Computed values

According to MS1, a Sc4Pd2AuGa(10-10) slab [R-3m] (5.4 Å thick) has a WF of 3.37 eV.

According to optB88-vdW, a neutral vacancy on the Pt sublattice (site 1 of 4) in Hf2Pt9Bi [P4/mmm] (24-atom supercell, elemental reference states) (remark: doubtful: it includes the strain energy of another functional's geometry) has a formation enthalpy of 0.05 eV.

At the r2SCAN+D3(BJ) level, a sheet of scandium thiophosphate [P-1] (2L) shows a valence band maximum below the vacuum level of 6.69 eV.

At the HISS level, a (11-20) film of YCuP (film thickness ~8 Å, plane indexed on the ordered lattice, Ag replacing the outermost Cu atoms) shows a computed energy gap of 0.00 eV.

According to r2SCAN, Zr2S3 [C2/m] has a DOS within ~0.2 eV of EF of 0.472 states/eV per atom.

At the PET-OMat-S (machine-learned potential) level, Hf3Zr3GaSb2 [P-62m] shows a mean atomic volume of 21.7 Å³/atom.

According to PET-MAD-S 1.6 (machine-learned potential), a Sb-on-Ge substitution in Zr5TaGe4 [P4/m] (site fraction 1/12) has a ΔE_sub of 0.70 eV.

At the r2SCAN level, CsAgRuBr5Cl [P1] (remark: doubtful: the cells may be in different spin or electronic states, so their differences needn't come from the stated change) shows a maximum site-projected spin moment of 1.249 μ_B.

At the r2SCAN50 level, Ge substituting for Bi in FrRb2Au3Bi2 [R-3m] (1 in 8) shows a total spin magnetic moment of the cell of 1 μ_B and a maximum site-projected spin moment of 0.242 μ_B.

According to TPSSh, I substituting for Te (site 1 of 5) in Mg2Cd4SeTe5 [P3m1] (1 in 15) (remark: doubtful) has a total spin magnetic moment of the cell of 0.000 μ_B and a maximum site-projected spin moment of 0.000 μ_B.

According to HSE06, NbSn2 [I4/mcm] has a B0 of 109 GPa.

According to PBEsol, a CaPdBN(100) slab [P4/nmm] (9.3 Å thick) has a WF of 3.15 eV.

At the rev-vdW-DF2 level, neutral antisite Pt on the La sublattice (site 2 of 4) in La8Ru3Pt2 [P-1] (periodic cell with 26 atoms) shows a DOS within ~0.4 eV of EF of 0.639 states/eV per atom.

At the r2SCAN+SOC level, Mo5Ag [C2/m] shows a DOS within ~0.4 eV of EF of 0.630 states/eV per atom.

At the PBEsol level, Zn4RuO6 [R-3c] shows a computed energy gap of 0.00 eV.

According to r2SCAN+D3(BJ), TaMoWReSe8 [Pmm2] has an average distance from W to its 6 nearest neighbors of 2.537 Å.